ordered TiIn0.5Ga0.5 (space group P4/mmm) by MS2 -> energy of formation -0.41 eV per atom
K2SF6 (space group Fm-3m) by PBEsol -> energy of formation -2.20 eV per atom